First-principles data

Compound	Case	Functional	Remark	Built-in bias from the top-minus-bottom electron barrier difference at zero electric displacement [V]
ferroelectric o-phase (Pca21) Hf0.5Zr0.5O2 (001) layer between two grounded W (110) contacts	8 cation planes thick, ordered alloy, bcc W strained to fit the film, abrupt single-domain model, polarization counted from cubic fluorite, with Hf in place of all the outermost cations at its top interface	RPBE on r2SCAN+rVV10 geometries	not checked against measurements; such voltages were far off in lab checks, mostly with the wrong sign	-0.06